| Compound | Space group | System | Functional | Result |
|---|---|---|---|---|
| LuGaO<sub>3</sub> | R-3c | - | DFT-HSE06 | computed band gap 5.57 eV |
| FeCr2S4 | C2/m | (001) surface, 5.1 Å film | DFT-r2SCAN | surface energy 1.38 J/m² |